{"compound": "CdGaAsS", "space_group": "No. 160", "system": "C dopant on an As site (CAs)", "method": "r²SCAN with HSE06 band edges", "(0/−) CTL above the VBM [eV]": 0.04, "(0/−) CTL below the CBM [eV]": 1.35}
{"compound": "beta-Ga2O3", "space_group": "C2/m", "system": "Be on Ga's site next to a vacancy of Ga", "method": "HSE06", "remark": "Be_Ga–v_Ga(0) can rearrange into a lower defect; Be_Ga–v_Ga can rearrange into a lower defect", "(0/2−) CTL above the VBM [eV]": 1.69, "(0/2−) CTL below the CBM [eV]": 2.49}
{"compound": "olivine-type Ca2GeO4", "system": "Li dopant on a Ca site (LiCa), crystallographic site 4a located at 0, 0, 0", "method": "r²SCAN with HSE06 band edges", "remark": "further charges may be stable", "(0/−) CTL above the VBM [eV]": 1.78, "(0/−) CTL below the CBM [eV]": 3.68}
{"compound": "Cu2TiSe3", "space_group": "No. 12", "system": "F dopant on a Se site (FSe), 4i position, fractional coordinates 0.09, 0, 0.84", "method": "HSE06", "remark": "further charges may be stable", "(+/0) CTL above the VBM [eV]": 0.74, "(+/0) CTL below the CBM [eV]": 0.10}
{"compound": "Na8Si7O18", "space_group": "No. 166", "system": "O vacancy (VO), 18h site at (0.08, 0.92, 0.09)", "method": "HSE06", "remark": "The perfect crystal gains by a distortion that a defect or a carrier set off in another calculation, so it is probably unstable at 0 K, and these numbers are for the undistorted form", "(2+/+) CTL above the VBM [eV]": 2.48, "(2+/+) CTL below the CBM [eV]": 4.02, "(+/0) CTL above the VBM [eV]": 3.39, "(+/0) CTL below the CBM [eV]": 3.11, "(0/−) CTL above the VBM [eV]": 6.50, "(0/−) CTL below the CBM [eV]": 0.00}
{"compound": "1T-PtS2", "system": "H interstitial defect (H_i)", "method": "r²SCAN+rVV10 with HSE06 band edges", "remark": "further charges may be stable", "(+/−) CTL above the VBM [eV]": 0.84, "(+/−) CTL below the CBM [eV]": 0.38}
{"compound": "ferroelectric LiNbO3", "space_group": "R3c", "system": "interstitial Nb", "method": "HSE06", "remark": "further charges may be stable", "(+/−) CTL above the VBM [eV]": 4.26, "(+/−) CTL below the CBM [eV]": 0.87}
{"compound": "GaPSeS3", "space_group": "P1", "system": "Se vacancy", "method": "DD-RSH-CAM", "(−/2−) CTL above the VBM [eV]": 2.72, "(−/2−) CTL below the CBM [eV]": 0.95}
{"compound": "Bi2O2Se", "space_group": "No. 15", "system": "F dopant on an O site (FO)", "method": "r²SCAN+rVV10 with HSE06 band edges", "(+/0) CTL above the VBM [eV]": 1.61, "(+/0) CTL below the CBM [eV]": 0.00}
{"compound": "NaGaO2", "space_group": "No. 33", "system": "Si dopant on a Ga site (SiGa)", "method": "DD-RSH-CAM", "(+/0) CTL above the VBM [eV]": 6.82, "(+/0) CTL below the CBM [eV]": 0.13}
{"compound": "Ag2BeSnSe4", "space_group": "No. 82", "system": "Al dopant on a Be site (AlBe)", "method": "r²SCAN+rVV10 with HSE06 band edges", "(+/0) CTL above the VBM [eV]": 1.42, "(+/0) CTL below the CBM [eV]": 0.02}
{"compound": "SrAl2Se4", "space_group": "No. 66", "system": "F dopant on a Se site (FSe), crystallographic site 8l, atomic coordinates 0.24, 0.92, 0", "method": "HSE06", "remark": "further charges may be stable", "(+/−) CTL above the VBM [eV]": 2.69, "(+/−) CTL below the CBM [eV]": 1.41}
{"compound": "Ga2SbSe4", "space_group": "P4/nnc", "system": "Sb vacancy", "method": "HSE06", "(−/2−) CTL above the VBM [eV]": 1.51, "(−/2−) CTL below the CBM [eV]": 0.97, "(2−/3−) CTL above the VBM [eV]": 1.85, "(2−/3−) CTL below the CBM [eV]": 0.63}
{"compound": "Hf7ZrO16", "space_group": "No. 1", "system": "Zr vacancy (VZr)", "method": "r²SCAN with HSE06 band edges", "(3−/4−) CTL above the VBM [eV]": 1.85, "(3−/4−) CTL below the CBM [eV]": 4.06}
{"compound": "zinc blende MgS", "system": "Cu dopant on a Mg site (CuMg)", "method": "HSE06", "remark": "further charges may be stable", "(2+/0) CTL above the VBM [eV]": 0.39, "(2+/0) CTL below the CBM [eV]": 4.14, "(0/−) CTL above the VBM [eV]": 1.99, "(0/−) CTL below the CBM [eV]": 2.54}
{"compound": "BaMgBiF", "space_group": "No. 129", "system": "F vacancy (VF)", "method": "DD-RSH-CAM", "(+/0) CTL above the VBM [eV]": 1.25, "(+/0) CTL below the CBM [eV]": 0.46}
{"compound": "YAgTe2", "space_group": "No. 113", "system": "Te self-interstitial (Te_i)", "method": "r²SCAN+rVV10 with HSE06 band edges", "(0/−) CTL above the VBM [eV]": 1.12, "(0/−) CTL below the CBM [eV]": 0.32, "(−/2−) CTL above the VBM [eV]": 1.42, "(−/2−) CTL below the CBM [eV]": 0.02}
{"compound": "Al2Se3", "space_group": "Cc", "system": "Al vacancy, site 4a at 0.16 0.4 0.49", "method": "r²SCAN with HSE06 band edges", "remark": "further charges may be stable", "(2+/+) CTL above the VBM [eV]": 0.07, "(2+/+) CTL below the CBM [eV]": 2.82, "(+/−) CTL above the VBM [eV]": 0.31, "(+/−) CTL below the CBM [eV]": 2.58, "(−/3−) CTL above the VBM [eV]": 1.27, "(−/3−) CTL below the CBM [eV]": 1.62}
{"compound": "MoO3", "space_group": "P63/m", "system": "interstitial Mo", "method": "r²SCAN with HSE06 band edges", "remark": "further charges may be stable", "(6+/5+) CTL above the VBM [eV]": 1.19, "(6+/5+) CTL below the CBM [eV]": 3.13, "(5+/3+) CTL above the VBM [eV]": 2.09, "(5+/3+) CTL below the CBM [eV]": 2.23, "(3+/+) CTL above the VBM [eV]": 2.24, "(3+/+) CTL below the CBM [eV]": 2.08}
{"compound": "AlN", "system": "vacancy-Zn pair (VAl–ZnAl)", "method": "PBE0", "remark": "Zn_Al–v_Al(+1) can rearrange into a lower defect; Zn_Al–v_Al can rearrange into a lower defect", "(+/0) CTL above the VBM [eV]": 0.89}
{"compound": "Cu2MgO4", "space_group": "No. 88", "system": "Li dopant on a Mg site (LiMg)", "method": "HSE06", "remark": "further charges may be stable", "(+/−) CTL above the VBM [eV]": 0.69, "(+/−) CTL below the CBM [eV]": 1.43}
{"compound": "CuPt-ordered In2AsP", "system": "P vacancy (VP)", "method": "DD-RSH-CAM", "(+/0) CTL above the VBM [eV]": 0.71, "(+/0) CTL below the CBM [eV]": 0.16, "(0/−) CTL above the VBM [eV]": 0.76, "(0/−) CTL below the CBM [eV]": 0.11}
{"compound": "AgMg2InS4", "space_group": "No. 121", "system": "N dopant on a S site (NS)", "method": "r²SCAN with HSE06 band edges", "(0/−) CTL above the VBM [eV]": 1.10, "(0/−) CTL below the CBM [eV]": 1.72}
{"compound": "monoclinic HfO2", "space_group": "No. 14", "system": "La-Ba pair (LaHf–BaHf)", "method": "r2SCAN", "remark": "the host may rearrange around Ba_Hf–La_Hf(0); the host may rearrange around Ba_Hf–La_Hf(-1)", "(0/−) CTL above the VBM [eV]": 0.27}
{"compound": "NdBi2O4I", "space_group": "P4/mmm, #123", "system": "Co-for-Nd substitution", "method": "DD-RSH-CAM", "remark": "4f levels left out", "(0/−) CTL above the VBM [eV]": 0.41, "(0/−) CTL below the CBM [eV]": 2.05}
{"compound": "monoclinic SrNb2O6", "system": "Li dopant on a Sr site (LiSr)", "method": "DD-RSH-CAM", "(3+/2+) CTL above the VBM [eV]": 1.68, "(3+/2+) CTL below the CBM [eV]": 3.94, "(0/−) CTL above the VBM [eV]": 2.14, "(0/−) CTL below the CBM [eV]": 3.48}
{"compound": "SrY2O4", "space_group": "No. 62", "system": "Sr antisite on the Y site (SrY), crystallographic site 4c, frac. coords. [0.08, 0.25, 0.39]", "method": "HSE06", "remark": "further charges may be stable", "(+/0) CTL above the VBM [eV]": 0.56, "(+/0) CTL below the CBM [eV]": 4.78, "(0/−) CTL above the VBM [eV]": 0.63, "(0/−) CTL below the CBM [eV]": 4.71}
{"compound": "AgZn2GaSe4", "space_group": "I-42m", "system": "interstitial H", "method": "r²SCAN with HSE06 band edges", "(+/−) CTL above the VBM [eV]": 1.46, "(+/−) CTL below the CBM [eV]": 0.38}
{"compound": "HfOS", "space_group": "No. 198", "system": "H interstitial defect (H_i)", "method": "r²SCAN with HSE06 band edges", "(+/−) CTL above the VBM [eV]": 2.84, "(+/−) CTL below the CBM [eV]": 1.17}
{"compound": "CdInPSe", "space_group": "R3m", "system": "Sn on In's site", "method": "DD-RSH-CAM", "(+/0) CTL above the VBM [eV]": 1.55, "(+/0) CTL below the CBM [eV]": 0.01}
{"compound": "Pb2B2O5", "space_group": "No. 1", "system": "Tl dopant on a Pb site (TlPb), crystallographic site 1a located at 0.57, 0.95, 0.86", "method": "HSE06", "(+/0) CTL above the VBM [eV]": 0.88, "(+/0) CTL below the CBM [eV]": 2.89, "(0/−) CTL above the VBM [eV]": 0.88, "(0/−) CTL below the CBM [eV]": 2.88}
{"compound": "Ga2GeO5", "space_group": "No. 63", "system": "Al dopant on a Ge site (AlGe)", "method": "r²SCAN with HSE06 band edges", "remark": "further charges may be stable", "(0/−) CTL above the VBM [eV]": 1.38, "(0/−) CTL below the CBM [eV]": 3.17}